DFT results

Formula & Space group & Case & Theory & Nuclear quadrupole coupling constant (NQCC) of gallium-69 [MHz] & Voronoi spin population of the atom [electrons] \\
\hline
wurtzite GaN & P63mc & Mn on Ga's site, charge +1, spin 3/2, about Cs symmetry, nucleus: Ga with 4 N at 1.93 to 2.02 Å, 3.18 Å from the atom with the most spin & PBEsol on HSE06 geometries & 21.4 & 0.008 \\
corundum (alumina) & - & Ga–N complex (Ga_Al–N_O), charge +2, spin 1/2, about C1 symmetry, nucleus: Ga with 5 O at 1.82 to 2.13 Å, part of the defect, 2.64 Å from the atom with the most spin & DD-PBE0 on HSE06 geometries & 32.0 & 0.003 \\
beta-Ga2O3 & C2/m & Ca on Ga's site, charge 0, spin 1/2, on the Ga site with 6 O at a mean 2.00 Å, about C1 symmetry, nucleus: Ga with 6 O at 1.94 to 2.07 Å, 2.07 Å from the atom with the most spin & PBEsol on HSE06 geometries & 10.3 & -0.004 \\